Computed values

compound  symmetry  case  theory  result
TiPt2S6  R-3  at 3 GPa  r²SCAN+D3(BJ)  volume 18 Å³/atom
monoclinic Sn₄PbGe₃Se₂Te₆  Pm  -  HSE12s  theoretical band gap 0.4 eV
monoclinic Pb₇S₂Se₂Te₃  C2/m  -  PET-OMat-S (machine-learned potential)  lowest optical phonon at the zone centre (negative if imaginary) -32.90 cm⁻¹
orthorhombic AgNCO  Cmcm  -  rVV10  volume 15 Å³/atom